First-principles data

At the r2SCAN level, PtAgCu2 in #119 shows a stiffness matrix element C13 of 148.1 GPa, a stiffness matrix element C33 of 207.9 GPa, a stiffness matrix element C44 of 54.69 GPa, an isotropically averaged Drude plasma energy of 6.775 eV, an unscreened plasma energy in the basal plane of 6.794 eV and a c-axis Drude plasma frequency of 6.738 eV.
According to PBEsol, Pt2Si in #139 has a stiffness matrix element C13 of 193.8 GPa, a stiffness matrix element C33 of 258.9 GPa, a stiffness matrix element C44 of 64.99 GPa, a Voigt-Reuss-Hill Poisson ratio ν_VRH of 0.365, a longitudinal sound velocity vl (polycrystalline) of 4.616 km/s and a polycrystalline transverse sound velocity of 2.131 km/s.
At the PBEsol level, RuIrCuAl in #99 shows a stiffness matrix element C13 of 211.7 GPa, a stiffness matrix element C33 of 242.4 GPa, a stiffness matrix element C44 of 183.1 GPa, an isotropically averaged Drude plasma energy of 4.333 eV, an unscreened plasma energy in the basal plane of 4.806 eV and a c-axis Drude plasma frequency of 3.182 eV.
According to PBEsol, MgZn2S2Te in #156 has a stiffness matrix element C13 of 36.61 GPa, a stiffness matrix element C33 of 103.2 GPa, a stiffness matrix element C44 of 20.20 GPa, a Voigt-Reuss-Hill Poisson ratio ν_VRH of 0.321, a longitudinal sound velocity vl (polycrystalline) of 4.696 km/s and a polycrystalline transverse sound velocity of 2.409 km/s.
At the PBEsol level, Lu2InN3 in #164 shows a stiffness matrix element C13 of 94.34 GPa, a stiffness matrix element C33 of 343.8 GPa, a stiffness matrix element C44 of 91.66 GPa, a Voigt-Reuss-Hill Poisson ratio ν_VRH of 0.249, a longitudinal sound velocity vl (polycrystalline) of 5.521 km/s and a polycrystalline transverse sound velocity of 3.192 km/s.
At the PBEsol level, Ag2CuAl in #156 shows a stiffness matrix element C13 of 85.88 GPa, a stiffness matrix element C33 of 209.3 GPa, a stiffness matrix element C44 of 37.67 GPa, an isotropically averaged Drude plasma energy of 7.157 eV, an unscreened plasma energy in the basal plane of 7.252 eV and a c-axis Drude plasma frequency of 6.964 eV.
At the PBE level, IrCu in #123 shows a stiffness matrix element C13 of 196.1 GPa, a stiffness matrix element C33 of 236.2 GPa, a stiffness matrix element C44 of 100.3 GPa, an isotropically averaged Drude plasma energy of 7.284 eV, an unscreened plasma energy in the basal plane of 7.886 eV and a c-axis Drude plasma frequency of 5.896 eV.
According to PBEsol, Al2ScInN4 in R-3m has a stiffness matrix element C13 of 93.99 GPa, a stiffness matrix element C33 of 491.9 GPa, a stiffness matrix element C44 of 133.3 GPa, a Voigt-Reuss-Hill Poisson ratio ν_VRH of 0.229, a longitudinal sound velocity vl (polycrystalline) of 8.709 km/s and a polycrystalline transverse sound velocity of 5.163 km/s.